Relaxed structures from a DFT study of Mo(PF3)6 adsorbed on Mo(110) precovered with 8.0 CO per nm²

They can include metastable forms and reference structures, such as a clean host or a free molecule. Learned potentials proposed many of the starting structures, and made any amorphous part.

A slab (C14F18Mo101O14P6), relaxed in rev-vdW-DF2 with the first 50 atoms held:
153
Lattice="13.6343 0 0 -4.5448 12.8545 0 0 0 30" pbc="T T F"
Mo 0 0 6
Mo 2.727 0 6
Mo 5.454 0 6
Mo 8.181 0 6
Mo 10.907 0 6
Mo -0.909 2.571 6
Mo 1.818 2.571 6
Mo 4.545 2.571 6
Mo 7.272 2.571 6
Mo 9.998 2.571 6
Mo -1.818 5.142 6
Mo 0.909 5.142 6
Mo 3.636 5.142 6
Mo 6.363 5.142 6
Mo 9.089 5.142 6
Mo -2.727 7.713 6
Mo 0 7.713 6
Mo 2.727 7.713 6
Mo 5.454 7.713 6
Mo 8.181 7.713 6
Mo -3.636 10.284 6
Mo -0.909 10.284 6
Mo 1.818 10.284 6
Mo 4.545 10.284 6
Mo 7.272 10.284 6
Mo 0.909 1.286 8.226
Mo 3.636 1.286 8.226
Mo 6.363 1.286 8.226
Mo 9.089 1.286 8.226
Mo 11.816 1.286 8.226
Mo 0 3.856 8.226
Mo 2.727 3.856 8.226
Mo 5.454 3.856 8.226
Mo 8.181 3.856 8.226
Mo 10.907 3.856 8.226
Mo -0.909 6.427 8.226
Mo 1.818 6.427 8.226
Mo 4.545 6.427 8.226
Mo 7.272 6.427 8.226
Mo 9.999 6.427 8.226
Mo -1.818 8.998 8.226
Mo 0.909 8.998 8.226
Mo 3.636 8.998 8.226
Mo 6.363 8.998 8.226
Mo 9.089 8.998 8.226
Mo -2.727 11.569 8.226
Mo 0 11.569 8.226
Mo 2.727 11.569 8.226
Mo 5.454 11.569 8.226
Mo 8.181 11.569 8.226
Mo 8.193 0.019 10.425
Mo 13.619 0.008 10.442
Mo 0.925 5.143 10.438
Mo 6.33 5.125 10.43
Mo 3.637 5.163 10.402
Mo 8.203 7.742 10.426
Mo 10.886 7.678 10.426
Mo -0.894 10.299 10.412
Mo 1.797 10.255 10.428
Mo 6.357 12.843 10.405
Mo 2.725 0.005 10.477
Mo -0.905 2.572 10.466
Mo 1.798 2.576 10.464
Mo 4.533 2.566 10.483
Mo 7.279 2.576 10.453
Mo 10.018 2.56 10.452
Mo -1.792 5.137 10.471
Mo 9.08 5.13 10.5
Mo -0.008 7.703 10.5
Mo 2.759 7.71 10.452
Mo 5.486 7.713 10.468
Mo -3.627 10.293 10.499
Mo 4.511 10.287 10.472
Mo 7.239 10.285 10.456
Mo 0.925 12.838 10.464
Mo 3.649 1.191 12.643
Mo 9.095 1.277 12.58
Mo 2.702 3.84 12.63
Mo 8.172 3.844 12.602
Mo 5.463 3.866 12.591
Mo -0.893 6.395 12.608
Mo 10.021 6.431 12.613
Mo 0.953 8.985 12.589
Mo 3.655 8.987 12.609
Mo 6.35 9.015 12.602
Mo 9.056 8.987 12.594
Mo 0.003 11.514 12.619
Mo -2.741 11.574 12.572
Mo 0.911 1.284 12.653
Mo 6.34 1.262 12.699
Mo 11.883 1.339 12.687
Mo 10.861 3.84 12.701
Mo -0.026 3.907 12.689
Mo 1.827 6.409 12.703
Mo 4.528 6.436 12.696
Mo 7.268 6.44 12.749
Mo 5.467 11.57 12.694
Mo 8.174 11.61 12.684
Mo -1.816 8.994 12.764
Mo 2.735 11.55 12.767
C 2.361 2.49 14.017
C 12.567 2.54 14.137
C 6.459 5.285 14.222
C 7.956 7.645 14.23
C -1.251 10.336 14.155
C 2.081 10.316 14.239
C 3.544 12.785 14.172
C -2.33 7.736 14.272
C 9.883 4.423 14.374
C 9.157 11.4 14.446
C 5.507 1.735 14.486
C 0.884 6.646 14.488
C 3.861 7.142 14.48
C 6.186 10.857 14.457
O 2.182 1.359 14.552
O -0.439 3.319 14.866
O -0.913 11.037 15.072
O 8.518 0.477 15.151
O 6.165 4.812 15.273
O -2.557 7.283 15.34
O 8.241 8.147 15.269
O 1.785 9.82 15.277
O 9.433 4.673 15.428
O 9.583 11.334 15.53
O 5.168 1.906 15.586
O 0.494 6.734 15.581
O 3.702 7.468 15.588
O 6.357 10.528 15.564
F 10.586 2.191 16.642
F -1.67 4.897 16.855
F 8.279 2.579 17.136
P 9.643 2.384 17.901
F 9.45 6.669 17.898
F 7.576 5.212 18.049
F 9.466 0.851 18.25
P -1.574 4.793 18.424
F -0.118 4.186 18.51
F -1.195 6.297 18.715
P 8.871 5.571 18.873
F 12.578 1.345 19.255
Mo 10.283 3.83 19.66
F 8.195 6.544 19.912
F 7.295 2.232 20.229
P 11.716 2.082 20.357
P 8.462 3.03 20.935
F 11.126 0.798 21.054
F -0.75 2.366 21.38
P 10.976 5.093 21.535
F 7.563 4.082 21.698
F -1.122 5.401 21.721
F 10.435 6.552 21.789
F 8.698 2.044 22.142
F 10.703 4.509 22.977

A slab (C14F18Mo101O14P6), relaxed in rev-vdW-DF2 with the first 50 atoms held:
153
Lattice="13.6343 0 0 -4.5448 12.8545 0 0 0 30" pbc="T T F"
Mo 0 0 6
Mo 2.727 0 6
Mo 5.454 0 6
Mo 8.181 0 6
Mo 10.907 0 6
Mo -0.909 2.571 6
Mo 1.818 2.571 6
Mo 4.545 2.571 6
Mo 7.272 2.571 6
Mo 9.998 2.571 6
Mo -1.818 5.142 6
Mo 0.909 5.142 6
Mo 3.636 5.142 6
Mo 6.363 5.142 6
Mo 9.089 5.142 6
Mo -2.727 7.713 6
Mo 0 7.713 6
Mo 2.727 7.713 6
Mo 5.454 7.713 6
Mo 8.181 7.713 6
Mo -3.636 10.284 6
Mo -0.909 10.284 6
Mo 1.818 10.284 6
Mo 4.545 10.284 6
Mo 7.272 10.284 6
Mo 0.909 1.286 8.226
Mo 3.636 1.286 8.226
Mo 6.363 1.286 8.226
Mo 9.089 1.286 8.226
Mo 11.816 1.286 8.226
Mo 0 3.856 8.226
Mo 2.727 3.856 8.226
Mo 5.454 3.856 8.226
Mo 8.181 3.856 8.226
Mo 10.907 3.856 8.226
Mo -0.909 6.427 8.226
Mo 1.818 6.427 8.226
Mo 4.545 6.427 8.226
Mo 7.272 6.427 8.226
Mo 9.999 6.427 8.226
Mo -1.818 8.998 8.226
Mo 0.909 8.998 8.226
Mo 3.636 8.998 8.226
Mo 6.363 8.998 8.226
Mo 9.089 8.998 8.226
Mo -2.727 11.569 8.226
Mo 0 11.569 8.226
Mo 2.727 11.569 8.226
Mo 5.454 11.569 8.226
Mo 8.181 11.569 8.226
Mo 8.163 0 10.419
Mo 7.29 2.562 10.434
Mo -1.813 5.145 10.438
Mo 3.615 5.114 10.415
Mo 0.909 5.182 10.431
Mo -0.021 7.731 10.449
Mo 5.478 7.744 10.42
Mo 8.155 7.678 10.423
Mo -3.607 10.287 10.413
Mo -0.913 10.265 10.407
Mo 1.795 10.284 10.441
Mo -1.799 12.842 10.436
Mo 0.003 0.006 10.474
Mo 10.895 0.014 10.451
Mo 1.809 2.572 10.479
Mo 4.567 2.566 10.465
Mo 9.998 2.576 10.466
Mo 12.708 2.581 10.469
Mo 6.356 5.128 10.5
Mo 9.114 5.137 10.464
Mo 2.735 7.716 10.498
Mo 10.885 7.696 10.473
Mo 4.521 10.29 10.461
Mo 7.287 10.3 10.497
Mo 0.91 12.848 10.457
Mo 0.95 1.182 12.634
Mo 11.815 1.289 12.641
Mo 5.452 3.834 12.593
Mo 2.74 3.871 12.586
Mo 1.803 6.413 12.583
Mo 7.288 6.426 12.61
Mo 10.011 6.389 12.613
Mo 3.623 9.016 12.596
Mo 6.343 8.989 12.605
Mo -2.678 11.506 12.603
Mo 8.196 11.561 12.571
Mo 3.592 1.25 12.697
Mo 6.373 1.298 12.651
Mo 9.151 1.348 12.687
Mo -0.043 3.832 12.652
Mo 8.138 3.845 12.709
Mo 10.856 3.932 12.688
Mo -0.918 6.423 12.703
Mo 4.538 6.433 12.75
Mo -1.801 8.987 12.71
Mo 0.899 9.023 12.686
Mo 0.043 11.612 12.685
Mo 2.748 11.586 12.697
Mo 5.456 11.598 12.68
Mo 9.098 8.974 12.765
C -0.336 2.431 13.99
C 9.861 2.542 14.128
C 9.807 10.274 14.13
C 0.803 12.808 14.114
C 3.674 5.317 14.201
C 5.217 7.668 14.209
C 8.55 7.692 14.237
C 7.118 4.221 14.425
C -0.1 5.725 14.432
C 1.839 8.45 14.393
C 6.499 11.246 14.384
O 13.169 1.279 14.504
C 2.781 1.712 14.501
C 3.528 11.184 14.536
C -1.166 8.521 14.586
O 5.925 0.797 14.821
O 10.466 3.326 14.874
O -3.449 11.023 15.002
O 3.272 4.833 15.212
O 5.492 8.199 15.238
O 8.332 7.197 15.295
O 6.609 4.34 15.469
O 0.258 5.527 15.525
O 2.214 8.196 15.471
O 6.957 11.12 15.452
O 2.437 1.879 15.599
O -1.001 8.407 15.73
O 3.73 11.011 15.668
F 11.168 0.954 16.579
F 8.357 1.749 16.578
F -0.897 2.697 17.029
F 8.944 4.926 16.983
F 11.3 5.2 17.165
P 11.708 1.79 17.808
P 10.081 4.754 18.065
P 8.312 1.904 18.152
F 6.945 2.689 18.239
F 12.742 0.721 18.339
F 7.753 0.466 18.483
F 9.872 6.125 18.814
Mo 10.183 2.755 19.332
F 5.688 12.226 19.808
F -0.157 3.264 20.158
F 7.735 4.878 20.461
P 10.342 0.745 20.576
P 11.999 3.657 20.55
F -1.435 5.221 20.601
P 8.654 3.672 20.893
F 11.673 0.44 21.367
F 7.523 2.747 21.487
F 9.324 0.424 21.736
F 12.107 3.379 22.099
F 9.176 4.275 22.255

A slab (C14F18Mo101O14P6), relaxed in rev-vdW-DF2 with the first 50 atoms held:
153
Lattice="13.6343 0 0 -4.5448 12.8545 0 0 0 30" pbc="T T F"
Mo 0 0 6
Mo 2.727 0 6
Mo 5.454 0 6
Mo 8.181 0 6
Mo 10.907 0 6
Mo -0.909 2.571 6
Mo 1.818 2.571 6
Mo 4.545 2.571 6
Mo 7.272 2.571 6
Mo 9.998 2.571 6
Mo -1.818 5.142 6
Mo 0.909 5.142 6
Mo 3.636 5.142 6
Mo 6.363 5.142 6
Mo 9.089 5.142 6
Mo -2.727 7.713 6
Mo 0 7.713 6
Mo 2.727 7.713 6
Mo 5.454 7.713 6
Mo 8.181 7.713 6
Mo -3.636 10.284 6
Mo -0.909 10.284 6
Mo 1.818 10.284 6
Mo 4.545 10.284 6
Mo 7.272 10.284 6
Mo 0.909 1.286 8.226
Mo 3.636 1.286 8.226
Mo 6.363 1.286 8.226
Mo 9.089 1.286 8.226
Mo 11.816 1.286 8.226
Mo 0 3.856 8.226
Mo 2.727 3.856 8.226
Mo 5.454 3.856 8.226
Mo 8.181 3.856 8.226
Mo 10.907 3.856 8.226
Mo -0.909 6.427 8.226
Mo 1.818 6.427 8.226
Mo 4.545 6.427 8.226
Mo 7.272 6.427 8.226
Mo 9.999 6.427 8.226
Mo -1.818 8.998 8.226
Mo 0.909 8.998 8.226
Mo 3.636 8.998 8.226
Mo 6.363 8.998 8.226
Mo 9.089 8.998 8.226
Mo -2.727 11.569 8.226
Mo 0 11.569 8.226
Mo 2.727 11.569 8.226
Mo 5.454 11.569 8.226
Mo 8.181 11.569 8.226
Mo 8.191 0.018 10.424
Mo 13.617 0.008 10.441
Mo 10.02 2.564 10.444
Mo 0.926 5.144 10.437
Mo 6.33 5.124 10.429
Mo 3.638 5.163 10.401
Mo 8.202 7.741 10.427
Mo 10.886 7.676 10.426
Mo -0.893 10.297 10.414
Mo 1.796 10.255 10.431
Mo 6.353 12.847 10.408
Mo 2.725 0.002 10.478
Mo -0.904 2.574 10.463
Mo 1.8 2.576 10.462
Mo 4.534 2.566 10.479
Mo 7.284 2.572 10.454
Mo -1.792 5.138 10.466
Mo 9.079 5.129 10.499
Mo -0.008 7.702 10.499
Mo 2.759 7.712 10.45
Mo 5.485 7.713 10.469
Mo -3.628 10.291 10.499
Mo 4.509 10.289 10.476
Mo 7.238 10.289 10.46
Mo 0.926 12.836 10.466
Mo 3.643 1.189 12.643
Mo 9.09 1.279 12.587
Mo 2.704 3.841 12.63
Mo 8.171 3.843 12.6
Mo 5.462 3.865 12.588
Mo -0.895 6.396 12.603
Mo 10.019 6.43 12.614
Mo 0.953 8.983 12.59
Mo 3.651 8.986 12.609
Mo 6.348 9.008 12.605
Mo 9.055 8.985 12.594
Mo 0.003 11.509 12.623
Mo -2.744 11.573 12.57
Mo 0.902 1.286 12.652
Mo 6.326 1.263 12.697
Mo 11.886 1.34 12.683
Mo 10.856 3.837 12.692
Mo -0.024 3.907 12.683
Mo 1.827 6.404 12.7
Mo 4.528 6.434 12.697
Mo 5.467 11.565 12.695
Mo 8.169 11.597 12.687
Mo 7.27 6.433 12.751
Mo -1.816 8.988 12.772
Mo 2.74 11.558 12.795
C 2.353 2.487 14.008
C 12.53 2.581 14.123
C 3.553 12.834 14.145
C 6.471 5.276 14.226
C 7.957 7.616 14.25
C -1.254 10.339 14.151
C 2.069 10.292 14.233
C -2.338 7.698 14.252
C 9.909 4.273 14.436
C 6.16 10.807 14.446
C 9.159 11.181 14.406
O 2.195 1.339 14.525
C 5.477 1.723 14.481
C 0.877 6.571 14.491
C 3.858 7.135 14.481
O -0.504 3.374 14.862
O 8.607 0.658 15.013
O -0.912 11.064 15.05
O 6.181 4.807 15.28
O 11.054 7.197 15.299
O 8.229 8.084 15.305
O 1.756 9.777 15.259
O 9.48 4.431 15.509
O 6.324 10.439 15.542
O 9.575 11.01 15.485
O 5.129 1.893 15.578
O 0.474 6.622 15.581
O 3.697 7.457 15.591
F 12.295 0.364 16.248
F 11.119 2.236 17.106
F 1.19 2.436 17.151
F 1.967 0.189 17.252
F 10.365 0.036 17.595
P 11.705 0.87 17.635
P 1.329 1.266 18.208
F 7.805 10.513 18.21
F -3.504 10.677 18.7
F 2.662 1.764 18.893
P 8.763 11.272 19.206
F 11.844 3.966 19.279
Mo 13.081 0.753 19.547
F 0.506 3.997 19.903
P -0.756 3.059 20.045
F 9.882 1.32 20.548
F 8.567 10.326 20.455
P 11.13 0.394 20.835
F 5.836 11.861 20.777
F -2.335 12.524 21.22
P 0.877 0.494 21.415
F -1.158 3.468 21.517
F 1.51 1.759 22.116
F 11.161 0.561 22.401
F -4.183 12.615 22.71

A slab (C14F18Mo101O14P6), relaxed in rev-vdW-DF2 with the first 50 atoms held:
153
Lattice="13.6343 0 0 -4.5448 12.8545 0 0 0 30" pbc="T T F"
Mo 0 0 6
Mo 2.727 0 6
Mo 5.454 0 6
Mo 8.181 0 6
Mo 10.907 0 6
Mo -0.909 2.571 6
Mo 1.818 2.571 6
Mo 4.545 2.571 6
Mo 7.272 2.571 6
Mo 9.998 2.571 6
Mo -1.818 5.142 6
Mo 0.909 5.142 6
Mo 3.636 5.142 6
Mo 6.363 5.142 6
Mo 9.089 5.142 6
Mo -2.727 7.713 6
Mo 0 7.713 6
Mo 2.727 7.713 6
Mo 5.454 7.713 6
Mo 8.181 7.713 6
Mo -3.636 10.284 6
Mo -0.909 10.284 6
Mo 1.818 10.284 6
Mo 4.545 10.284 6
Mo 7.272 10.284 6
Mo 0.909 1.286 8.226
Mo 3.636 1.286 8.226
Mo 6.363 1.286 8.226
Mo 9.089 1.286 8.226
Mo 11.816 1.286 8.226
Mo 0 3.856 8.226
Mo 2.727 3.856 8.226
Mo 5.454 3.856 8.226
Mo 8.181 3.856 8.226
Mo 10.907 3.856 8.226
Mo -0.909 6.427 8.226
Mo 1.818 6.427 8.226
Mo 4.545 6.427 8.226
Mo 7.272 6.427 8.226
Mo 9.999 6.427 8.226
Mo -1.818 8.998 8.226
Mo 0.909 8.998 8.226
Mo 3.636 8.998 8.226
Mo 6.363 8.998 8.226
Mo 9.089 8.998 8.226
Mo -2.727 11.569 8.226
Mo 0 11.569 8.226
Mo 2.727 11.569 8.226
Mo 5.454 11.569 8.226
Mo 8.181 11.569 8.226
Mo 8.185 0.011 10.402
Mo 13.615 0.01 10.443
Mo 7.289 2.577 10.448
Mo 10.02 2.57 10.428
Mo 0.923 5.142 10.441
Mo 6.332 5.122 10.43
Mo 3.638 5.166 10.399
Mo 8.201 7.74 10.429
Mo 10.889 7.679 10.428
Mo -0.878 10.29 10.428
Mo 6.348 12.85 10.405
Mo 0.922 12.85 10.445
Mo -0.906 2.572 10.467
Mo 1.797 2.573 10.465
Mo 4.526 2.564 10.475
Mo -1.794 5.138 10.466
Mo 9.079 5.133 10.498
Mo -0.01 7.703 10.488
Mo 2.748 7.724 10.461
Mo 5.49 7.709 10.471
Mo -3.622 10.29 10.499
Mo 1.806 10.276 10.457
Mo 4.523 10.284 10.464
Mo 7.24 10.281 10.457
Mo -1.818 12.853 10.478
Mo 3.659 1.187 12.633
Mo 9.053 1.241 12.643
Mo 2.702 3.835 12.632
Mo 8.176 3.826 12.605
Mo 5.458 3.859 12.581
Mo -0.899 6.386 12.609
Mo 10.019 6.429 12.614
Mo 3.666 8.998 12.595
Mo 6.351 9.013 12.606
Mo 9.049 8.982 12.594
Mo -0.003 11.525 12.639
Mo -2.757 11.579 12.57
Mo 6.353 1.228 12.667
Mo 0.908 1.286 12.654
Mo 11.871 1.346 12.696
Mo 10.858 3.834 12.692
Mo -0.023 3.903 12.686
Mo 1.825 6.4 12.696
Mo 4.532 6.441 12.703
Mo 0.954 8.961 12.677
Mo 2.686 11.512 12.68
Mo 5.448 11.588 12.681
Mo 8.165 11.613 12.679
Mo 7.274 6.425 12.767
Mo -1.814 8.991 12.777
C 2.367 2.483 14.012
C 12.569 2.543 14.144
C 2.047 10.309 14.144
C -1.269 10.365 14.119
C 6.516 5.185 14.185
C 7.976 7.646 14.223
C -2.328 7.669 14.232
C 9.925 4.252 14.448
C 6.092 10.797 14.437
C 0.888 6.559 14.495
C 3.886 7.159 14.489
C 9.119 11.41 14.458
C 9.315 0.824 14.632
O 2.195 1.358 14.559
C 5.6 1.367 14.555
O -0.477 3.34 14.882
O 1.529 9.509 14.914
O -0.864 11.164 14.94
O 6.191 4.593 15.172
O 8.292 8.179 15.241
O 11.059 7.154 15.273
O 9.51 4.395 15.528
O 6.256 10.42 15.531
O 9.545 11.338 15.54
O 0.477 6.621 15.581
O 3.719 7.5 15.592
O 5.264 1.395 15.665
O 9.405 0.689 15.777
F 3.643 3.72 16.555
F 1.364 4.207 16.983
F 0.719 1.241 17.145
F 2.785 0.055 17.204
P 2.7 3.998 17.796
F 3.071 5.521 17.99
P 1.837 0.836 18.189
F 5.892 2.821 18.353
F 5.339 0.516 18.616
F -3.452 12.444 18.808
P 4.963 1.91 19.244
Mo 2.699 2.509 19.625
F -0.119 4.474 19.623
F -0.718 2.182 19.85
P 0.493 3.136 20.189
F 5.904 1.829 20.513
F 4.853 4.957 20.675
P 3.471 4.27 21.008
F 2.599 5.583 21.102
F -1.2 12.361 21.099
P 2.676 0.911 21.374
F 0.153 3.376 21.713
F 1.293 0.383 21.922
F 3.701 4.055 22.55
F 3.362 1.206 22.76
